Computed values

Q: What does r2SCAN give for monoclinic ordered YPTe0.25Se0.75 in Cm, #8?
A: The energy of mixing from YPSe and YPTe in the P21/m structure is 25.06 meV/atom.